{"compound": "Al at the Σ7 symmetric tilt GB with (321) boundary plane and [-111] rotation axis in fcc Cu", "system": "one impurity atom per 0.96 nm²", "method": "r2SCAN meta-GGA", "remark": "this method missed its lab check", "impurity segregation energy from substitutional solution in bulk copper, energetically most favourable site (negative if bound) [eV]": -0.13}